r2SCAN+U gives Fe2P3O10 (space group P21/m) a magnetic moment of 0.0 μB per atom.

r2SCAN+U gives Mn3(AsO4)2 (space group P21/c) (remark: the magnetic order is undecided) a magnetic moment of 0.4 μB per atom.

r2SCAN+rVV10 predicts that chalcopyrite LiInTe2 has a magnetic moment of 0.0 μB per atom.

r2SCAN+rVV10 predicts that Ta3VSe6 (space group P6322) (remark: the magnetic order is undecided) has a magnetic moment of 0.0 μB per atom.

DFT-r2SCAN gives BaGa2SiS6 (space group P1) a magnetic moment of 0.0 μB per atom.

r2SCAN+rVV10 predicts that GaSn2Sb (space group I-42d) has a magnetic moment of 0.0 μB per atom.

r2SCAN+U gives Cu3Mo2O9 (space group P-1) a magnetic moment of 0.0 μB per atom.

DFT-r2SCAN predicts that Fe2Ga (space group Pnma) has a magnetic moment of 1.7 μB per atom.

DFT-r2SCAN gives TaPt6Zn (space group P4/mmm) a magnetic moment of 0.0 μB per atom.

r2SCAN+rVV10 predicts that Ta3O6N (space group Cm) has a magnetic moment of 0.0 μB per atom.

DFT-HSE06 predicts that CdSnGeSbP (space group P1) has a magnetic moment of 0.0 μB per atom.

DFT-r2SCAN predicts that Bi3O2S3 (space group C2/m) has a magnetic moment of 0.0 μB per atom.